First-principles data

Within r2SCAN meta-GGA, a neutral vacancy on the Se sublattice in monoclinic Ge(SeO3)2 [P21/c, no. 14] (Se-rich) is found to have a change in total magnetic moment of 0.0 μB.
A vacancy on the S sublattice in rhombohedral CdGa4As4S [R3m, no. 160] was studied in r²SCAN with HSE06 band edges, where its (0/-1) level relative to the valence band maximum equals 1.09 eV and its (0/-1) level's depth below the conduction band minimum equals 0.15 eV.
The (100) surface of ErB2C2 [P4/mbm] (ending in Er over B and, on the other side, ending in B over C) was studied in r2SCAN meta-GGA, where its mean surface energy γ equals 2.49 J/m^2 and its mean tensile surface stress averaged over in-plane directions equals 0.1 N/m.
F on the O site in monoclinic SrLaMgTaO6 [Pc, no. 7] (site 2a at 0.0 0.48 0.79) was studied in DD-RSH-CAM (remark: further charges may be stable), where its (+1/0) level relative to the valence band maximum equals 6.08 eV and its (+1/0) level's depth below the conduction band minimum equals 1.11 eV.
An isolated Ga solute atom in tetragonal SmIr2Si2 [I4/mmm, no. 139] was studied in r2SCAN meta-GGA (remark: it replaces Si), where its solution enthalpy at the solid solubility limit equals 0.01 eV and its volume change equals 3.3 Å³ per solute atom.
The (011) face of monoclinic ordered Ga0.75Al0.25N [Pm, no. 6] (GaAlN2 termination above Ga2N2, from the bulk band edges) was studied in HSE06 hybrid DFT, where its conduction band minimum below the vacuum level equals 2.71 eV.
The (01-12) face of trigonal CaCu2F9 [P321, no. 150] (CuF2 termination above F) was studied in r2SCAN meta-GGA (remark: The electron affinity lies outside the usual range, so it may be wrong), where its E_surf equals 0.36 J/m^2.
BaSr2Ir [Cm] was studied in r²SCAN+rVV10, where its DOS at the Fermi level (SOC included) equals 0.55 per eV per atom.